Calculated properties

1. wurtzite aluminum nitride (space group P63mc), nearest-neighbor V_N–H_i pair, charge -1, C1 but nearly Cs symmetry, local vibrational mode: the 3rd highest of 3: PBEsol at r2SCAN's lattice harmonic wavenumber 1118 cm-1
2. (Mg, W)-codoped AlN in the rocksalt structure (25% and 8.33% of cation sites, respectively), σ = 0, single SQS configuration, Al32Mg12W4N48: r2SCAN+rVV10 (remark: not checked against measurements) lattice constant a 4.138 Å
3. interstitial H near the interface of amorphous HfO2 on amorphous SiO2, 3.4 Å into the amorphous SiO2 from interface 1, bonded to 1 O at charge +1, bonded to 1 Si at charge -1: r²SCAN (remark: one site in one model; a metastable level in HSE06; the same calculation in HSE06 missed its lab check) transition level above valence band of amorphous HfO2 (+1/0) 4.27 eV, transition level above valence band of amorphous HfO2 (0/-1) 1.36 eV
4. polar orthorhombic hafnium oxide (space group Pca21), nearest-neighbor C_O–F_O pair, charge +1, at a 3-fold site of O, C1 symmetry, atom: the defect's C, with 1 O and 4 Hf as neighbours: r²SCAN (remark: the structure may be metastable in r2SCAN) single-atom (Einstein) wavenumber (stiffest axis, with all other atoms held) 779 cm-1, single-atom (Einstein) wavenumber (middle axis, with all other atoms held) 546 cm-1, single-atom (Einstein) wavenumber (softest axis, with all other atoms held) 441 cm-1
5. reaction Ir(acac)(CO)2* + O* → Ir(CO)2* + CH3C(O)2CHC(CH3)O* on Ir(100), acac: acetylacetonate: harmonic transition-state theory on RPBE//rev-vdW-DF2 (remark: only an estimate, as no saddle converged) log10 of the forward rate constant in s⁻¹ (200 °C, per site at unit coverages) 5.9, log10 of the forward rate constant in s⁻¹ (300 °C, per site at unit coverages) 7.3, log10 of the forward rate constant in s⁻¹ (400 °C, per site at unit coverages) 8.3, log10 of the backward rate constant in s⁻¹ (300 °C, per site at unit coverages) 6.9
6. monoclinic zirconia (space group P21/c), nearest-neighbor C_O–Si_Zr pair, charge +3, spin 1/2, on the O site with 3 Zr at a mean 2.09 Å, about C1 symmetry, nucleus: O with 1 Si at 1.74 Å and 3 Zr at 2.21 to 2.46 Å, 2.63 Å from the atom with the most spin: HSE principal ¹⁷O hyperfine value (smallest in size) -5.63 MHz, principal ¹⁷O hyperfine value (middle in size) -5.72 MHz, principal ¹⁷O hyperfine value (largest in size) -14.2 MHz, core-polarization part of the isotropic ¹⁷O hyperfine coupling 2.03 MHz
7. c-indium oxide, nearest-neighbor Sn_In–O_i pair, charge 0, spin 1/2, on the In site with 6 O at a mean 2.19 Å, about C1 symmetry, nucleus: O with 1 Sn at 2.04 Å, 1 In at 2.11 Å and 1 O at 2.14 Å, part of the defect and with the most spin: r2SCAN on HSE06 geometries (remark: this charge is never the stable one) quadrupole coupling eQVzz/h of ¹⁷O -9.55 MHz, net spin on the atom (in its Voronoi cell) 0.568 electrons
8. Ru2Al3 (space group I4/mmm), isolated [100] nanowire with a diameter of 0.92 nm, made, 15 atoms per unit cell, composition Al9Ru6: RPBE on rescaled r2SCAN geometries density of states at the Fermi level 0.463 states/(eV atom)
9. zinc oxide (ZnO) (space group P63mc), Mn_Zn at the inversion domain boundary with the IDB* structure on the (10-10) plane, q = 0: r²SCAN magnetic moment of Mn (on the site nearest the fault plane) 4.47 μB, magnetic moment of Mn (far from the fault) 4.47 μB
10. polar orthorhombic (Pca21) Hf0.5Zr0.5O2 with Sc on 6.25% of the cation sites and H on 3.12% of the anion sites, stress-free, one quasi-random Hf15Zr15Sc2O62H2 cell, uniform polarization reversal through the tetragonal structure: r2SCAN+rVV10 (remark: not checked against measurements) switching barrier 58.7 meV per formula unit, energy of the reversed state relative to the start, with the dopants left in place 7.4 meV per formula unit, spontaneous polarization (half the charge switched along c) 51.3 μC/cm²
11. a-InGaZnO (In:Ga:Zn = 1:4:1), In atom (bonded to 5 O; 3.58 Å from the defect) at an O vacancy (charge 0; the missing O was bonded to 3 Ga; nearest metals Ga at 1.4 Å, Ga at 1.7 Å, Ga at 2.4 Å, Ga at 3.5 Å and In at 3.6 Å): r²SCAN (remark: such values missed their lab check, which had only other elements; a learned potential made the glass) quadrupole coupling C_Q of ¹¹⁵In 286 MHz, field-gradient asymmetry η 0.45
12. the transition state for diffusion of F into the Sc-terminated ScSi(010) surface, axes c < a < b, the most weakly bound atom of an adsorbed layer of 5.2 F atoms/nm² (3 per cell), with the others left on the surface, between its most stable site up to 2.15 Å deep and that 2.15 to 4.3 Å deep: rev-vdW-DF2 height of F above the clean surface's top atoms -0.70 Å, distance from F to the nearest Sc 1.93 Å, distance from F to the nearest other F of the layer 3.82 Å, Bader charge of F -0.85 e
13. β-Si3N4(10-10) (4.5 NH2/nm², 4.5 NH/nm²) after Cl substitution of 4.5 NH2/nm², reaction NH2(surface) + HCl(g) → Cl(surface) + NH3(g), A = 1.32 nm² per surface cell: RPBE//r2SCAN+rVV10 (remark: not checked against measurements) mean reaction energy (from zero up to this coverage) -0.21 eV, mean reaction energy (from 3.0 per nm² up to this coverage) -0.14 eV
14. gaseous BMe2(NHMe), name: dimethyl(methylamino)borane: G0W0@ωB97X-D3(BJ)//ωB97X-D3(BJ) (remark: not checked against measurements) binding energy of occupied level 11 (counted from the highest, with levels of like energy grouped) 21.7 eV, binding energy of occupied level 12 (counted from the highest, with levels of like energy grouped) 22.1 eV, binding energy of occupied level 13 (counted from the highest, with levels of like energy grouped) 22.7 eV, binding energy of occupied level 14 (counted from the highest, with levels of like energy grouped) 27.7 eV
15. Si dangling bond (backed by two O and one Si) with added CH3 near the interface of SiO2 on Si(001) (model 2), 0.9 Å into the a-SiO2 from interface 1: HSE (remark: one site in one model; the defect moves or rebonds away from this site; the site was built around H, so may be tight; a lower structure may be missing; its depth differs with its charge; not checked against measurements) passivation reaction energy (negative if exothermic) exchanging atoms with graphite and H2 molecules (Fermi level at mid-gap of Si) -1.13 eV, passivation reaction energy (negative if exothermic) from CH4, releasing 1/2 H2 (Fermi level at mid-gap of Si) 0.24 eV
16. magnesium oxide (MgO) (space group Fm-3m), Pb_Mg defect, q = +2, no scattering by free electrons or holes: HSE06 (partly with r2SCAN force constants) + T-matrix and Boltzmann transport (remark: the same calculation in r2SCAN missed its lab check on dopants that give free carriers; the defect's scattering is probably a little low) threshold defect concentration (lowering the lattice thermal conductivity at 300 K by 10%) 1.3e+19 cm⁻³, threshold defect concentration (lowering the lattice thermal conductivity at 300 K by 50%) 1.9e+20 cm⁻³